Computed values

crystal & space group & method & remark & calculated bandgap energy [eV] \\
\hline
PbCd$_2$F$_8$ & No. 121 & HSE06 & - & 3.53 \\
Sn$_2$GeF$_8$ & No. 12 & HSE06 & - & 4.91 \\
Ag$_5$Zn$_7$ & No. 12 & r2SCAN & - & 0.00 \\
Mg$_2$InNbN$_4$ & No. 31 & HSE06 & - & 3.70 \\
Ca2NI & P63/mmc & HSE06 & - & 3.42 \\
Mg$_{14}$AlSi & No. 187 & r2SCAN & - & 0.00 \\
C7H14ClNO2 & P21/m & HSE06 & - & 6.69 \\
Ba3CeScS6 & R-3c & HSE06 & - & 2.71 \\
V$_2$AsN & No. 194 & r2SCAN & - & 0.00 \\
Ag$_2$CdBr$_5$ & No. 63 & r²SCAN+rVV10 & - & 0.00 \\
Ba$_3$GaBi$_3$ & No. 64 & HSE06 & - & 0.42 \\
BaMg$_9$Pt$_2$ & No. 141 & r2SCAN & - & 0.00 \\
Cu$_3$(SeO$_3$)$_2$Br$_2$ & No. 12 & r²SCAN+U+rVV10 & - & 1.33 \\
CsCd(SCN)$_3$ & No. 14 & HSE06 & - & 4.20 \\
LaCeS2F2 & P4mm, no. 99 & HSE06 & - & 2.17 \\
Na2Cu2PoO6 & C2/m & HSE06 & - & 2.30 \\
TlCuInF6 & Imma & r2SCAN & - & 0.97 \\
ErYCu$_2$O$_2$S$_2$ & No. 99 & HSE06 & 4f levels left out & 2.67 \\
Rb2Ag2ZrSe4 & C222 & HSE06 & - & 2.55 \\
La3BeVS7 & P63 & HSE06 & - & 1.21 \\
YInSe$_3$ & No. 160 & HSE06 & - & 1.49 \\
C$_{22}$H$_{24}$Cd$_2$N$_6$O$_{14}$ & No. 2 & HSE06 & - & 4.09 \\
C$_{17}$H$_{12}$O$_5$ & No. 4 & r²SCAN+rVV10 & - & 2.41 \\
Hf$_2$TiCu$_4$Si$_4$ & No. 71 & HSE06 & - & 0.00 \\